[r2SCAN meta-GGA] AlCu2Ru (F-43m): calculated band gap = 0.00 eV